Calculations on a 2D sheet of monoclinic NbAsSe₅ [P2₁/m] (2 layers thick) with r2SCAN meta-GGA yield a work function of 4.8 eV.

Calculations on the (11-20) facet of hexagonal ordered Zr₂CTe₀.₅Se₀.₅ [P-6m2] (t_film = 3.5 Å) with DFT (PBEsol) yield a work function of 4.0 eV.

Calculations on the (001) surface of MgSc3In [Cmcm] (9.3 Å film) with DFT (PBEsol) yield a work function of 3.6 eV.

With r2SCAN meta-GGA, we obtain for the (100) surface of YPdBC [P4/nmm] (7.4 Å film) (remark: doubtful) a work function of 3.3 eV.

With r2SCAN meta-GGA, we obtain for a (100) slab of Mg₃La₂Pd₂ (thickness: approx. 14 Å, indexing: ordered cell) a work function of 2.9 eV.

Calculations on the (100) facet of tetragonal Y₅PtSe₄ [I4/mmm] (t_film = 4.0 Å) with r2SCAN meta-GGA yield a work function of 3.1 eV.

With HSE06 hybrid DFT, we obtain for a (100) slab of CaZn₂AlSi (~12 Å thick ({100} of the parent tetragonal lattice)) a work function of 4.0 eV.

With r2SCAN meta-GGA, we obtain for the (001) facet of orthorhombic AgCuAu₂Sn₂ [Immm] (t_film = 13.5 Å) a work function of 4.6 eV.

Calculations on the (111) facet of L12 TaRh₃ (t_film = 17.8 Å) with N12-SX yield a work function of 4.8 eV.

Calculations on the (100) facet of tetragonal ordered W₀.₅Mo₀.₅ [P4/nmm] (t_film = 4.4 Å) with DFT-LDA yield a work function of 5.0 eV.

Calculations on a (101) slab of Sc₃CuAl₂ (approx. thickness: 12 Å, orientation: {310} (parent cubic basis)) with r2SCAN meta-GGA yield a work function of 3.5 eV.

With r2SCAN meta-GGA, we obtain for the (010) facet of orthorhombic WPt₅ [Cmmm] (t_film = 11.7 Å) a work function of 5.1 eV.

With WC, we obtain for the (110) facet of orthorhombic ordered Mg₁.₅Zn₁.₅Ga [Cmcm] (t_film = 7.7 Å) a work function of 3.3 eV.

Calculations on a (10-10) slab of TiCr₂ (approximately 8 Å thick) with DFT-LDA yield a work function of 3.9 eV.

With r2SCAN+rVV10, we obtain for the (11-20) facet of hexagonal YHfCoAs₂ [P6₃mc] (t_film = 8.0 Å) a work function of 3.8 eV.

Calculations on a (10-10) slab of Pd₂Te₃ (around 11 angstroms thick, outermost tellurium swapped out for sulfur) with r2SCAN meta-GGA yield a work function of 5.5 eV.

Calculations on the (10-10) surface of TiRhAs [P-62m] (22.3 Å film) with HSE06 hybrid DFT yield a work function of 3.9 eV.

With r2SCAN meta-GGA, we obtain for the (0001) surface of MoGe2 [P6222] (9.0 Å film) a work function of 4.3 eV.

With DFT (PBEsol), we obtain for the (101) facet of tetragonal TiAu₂ [I4/mmm] (t_film = 9.5 Å) a work function of 5.1 eV.

With r2SCAN+SOC, we obtain for the (110) surface of Ta4Nb2C5 [C2/m] (13.5 Å film) a work function of 3.6 eV.

With r2SCAN meta-GGA, we obtain for the (110) facet of tetragonal ordered Ta₀.₃₇₅Nb₀.₆₂₅ [P4/mmm] (t_film = 4.6 Å) a work function of 4.5 eV.

Calculations on the (100) facet of orthorhombic NiCu [Pnma] (t_film = 7.0 Å) with HSE06 hybrid DFT (remark: doubtful) yield a work function of 4.3 eV.

With r2SCAN+SOC, we obtain for the (110) facet of tetragonal Zr₅Ru₄Cu [P4/mmm] (t_film = 9.1 Å) a work function of 4.2 eV.

With r2SCAN meta-GGA, we obtain for the (110) facet of orthorhombic Zr₂Ru₃PdSi₃ [Amm2] (t_film = 3.5 Å) a work function of 4.0 eV.

Calculations on the (100) facet of orthorhombic ordered Ba₀.₅Sr₀.₅Au₂ [Immm] (t_film = 4.7 Å) with r2SCAN+SOC (remark: doubtful) yield a work function of 3.6 eV.

Calculations on the (10-10) facet of hexagonal Hf₅In [P-62m] (t_film = 9.4 Å) with r2SCAN+D3(BJ) yield a work function of 3.2 eV.

Calculations on the (10-10) facet of rhombohedral AuCoS₂ [R-3m] (t_film = 3.8 Å) with HSE06 hybrid DFT (remark: doubtful) yield a work function of 5.5 eV.

Calculations on the (100) facet of monoclinic Rh₄CoNi₅ [C2/m] (t_film = 12.8 Å) with r2SCAN meta-GGA yield a work function of 4.5 eV.

Calculations on the (11-20) facet of hexagonal MoRuGe [P-6m2] (t_film = 8.4 Å) with HSEsol+SOC yield a work function of 4.7 eV.

With HLE17, we obtain for the (001) surface of Ca3InGa [Cmcm] (10.5 Å film) a work function of 3.3 eV.

With vdW-DF, we obtain for the (110) facet of cubic IrCoCuAl [F-43m] (t_film = 4.1 Å) a work function of 4.6 eV.

Calculations on the (010) facet of monoclinic Al₂Cu [P2₁/m] (t_film = 7.0 Å) with BEEF-vdW yield a work function of 4.3 eV.